Compound & Case & Functional & Remark & Core-level B 1s binding energy (from the vacuum level of the adsorbate-free surface, calibrated to one measured line) [eV] \\
\hline
SiO$_{2}$(101) (α-cristobalite, 4.9 OCH$_{3}$ nm⁻²) & B atom (in BCl2; bonded to 2 Cl, and to O of the surface) of reacted BCl3 (split into BCl2 (on O) and CH3Cl (with CH3 from the slab, with no bond to the surface)), at a coverage of 0.61/nm² & HSE06 ΔSCF on r2SCAN+rVV10 geometries & its lab check passed, but had no case like this; other products may be lower & 198.13 \\